Crystal; Space group; Functional; Remark; Alloy formation enthalpy from the P3m1 parent compounds Ba3Pb2Nb4O15 and Sr3Pb2Nb4O15 [meV/atom]
trigonal Nb4Pb2SrBa2O15; P3m1; r2SCAN; doubtful: the cell and its end members may not have kept one structure; -1.406